Computed values

HSE06-D3(BJ)//r2SCAN+rVV10 with a CCSD(T) cluster correction gives the etch step (*O)Si(OH)3 + H2O(g) → *OH + Si(OH)4(g) (H2O breaking the last Si-O back bond; once the site has reacted with 2 H2O) on amorphous SiO2 with 4.1 OH per nm² (at the Si that starts bonded to O at 1.61, O at 1.61, O at 1.63 and O at 1.65 Å, whose 1.63 Å bond breaks, 1.45 nm² cell) (remark: not checked against measurements; a better way to the gas may need less; one patch of a glass that a learned potential made; one site of one small amorphous model; the surface is metastable, as it has a lower form) an energy required to desorb the volatile reaction product of 1.39 eV. RPBE//r2SCAN+rVV10 predicts that the reaction H* + H* → H2(g) (recombinative desorption; both atoms leave one Ge atom) with both atoms from the first of two neighbouring top atoms that aren't dimerised (GeH-H and GeH-H) on H-covered Si(001)-2×1, with its top three layers of Ge (surface cell area 2.36 nm²) (remark: not checked against measurements; includes a rearrangement after desorption) has an energy needed to release the adsorbed product into the gas phase of -0.50 eV. HSE06-D3(BJ)//r2SCAN+rVV10 predicts that the reaction N-H* + Hf(NEt2)4 → N-Hf(NEt2)3* + HNEt2 (first ligand exchange) on β-Si3N4(0001) surface with 6.0 NH2/nm² and 6.0 NH/nm² (surface cell area 1.50 nm²) (remark: not checked against measurements; includes a rearrangement after desorption) has an energy needed to release the adsorbed product into the gas phase of -0.67 eV. HSE06-D3(BJ)//r2SCAN+rVV10 predicts that the etch step (*Ge)GeCl3 + Cl(g) → *Ge• + GeCl4(g) (Cl• breaking the last Ge-Ge back bond; once the site has reacted with 2 Cl2) on Ge(100)-(2×1) surface with every surface dimer terminated by one Cl per atom (surface unit cell of 1.28 nm²) (remark: not checked against measurements; includes the strain of a crowded layer) has an energy of the desorbed gaseous product relative to its adsorbed state of 0.43 eV.